Within DFT (r2SCAN), an In atom (bonded to 5 O; to 6 O without the defect; 2.83 Å from the defect) at interstitial H (charge +1; as a hydroxyl; nearest metals Ga at 2.3 Å, Zn at 2.4 Å, Zn at 2.6 Å, In at 2.8 Å and In at 2.8 Å) in amorphous InGaZnO4 (a-InGaZnO4) (remark: such values missed their lab check, which had only other elements; a learned potential made the glass; includes a lasting rearrangement of the glass) is found to have a quadrupole coupling C_Q of ¹¹⁵In of 242 MHz and a field-gradient asymmetry η of 0.63.